| formula | symmetry | case | method | remark | electron effective mass [m_e] |
|---|---|---|---|---|---|
| trigonal Ga4TeSe3 | P3m1, trigonal | - | PBE+D3 | - | 0.09 |
| Hf2SnSiO8 | I-4m2 | -3% biaxial strain in the (110) plane | DFT-r2SCAN | - | 0.59 |
| tetragonal In3P2As | I-4m2, tetragonal | - | DFT-PBEsol | doubtful: the gap is so narrow that the bands may be inverted | 0.02 |
| ZrPtS2Se2 | - | atomically thin sheet | DFT-PBE | - | 0.48 |
| CuAu-ordered AlInAs2 | P-4m2, tetragonal | - | GLLB-SC | - | 0.09 |
| La2Si2O7 | P21/m | +1.5% biaxial strain in the (001) plane | DFT-PBEsol | doubtful: two programs disagree under PBEsol | 0.72 |
| SrPbHf2S6 | Amm2 | - | DFT-PBE | - | 0.42 |
| trigonal W2Mo2S7Se | P3m1, trigonal | -1% biaxial strain in the (0001) plane | GFN1-xTB (tight binding) | doubtful: it relaxed to a cell whose proportions differ from the given one's by over 8% | 0.91 |